Within DFT (r2SCAN), a two-dimensional crystal of ordered InTe0.5S0.5 (remark: doubtful) is found to have a conduction band minimum below the vacuum level of 4.03 eV.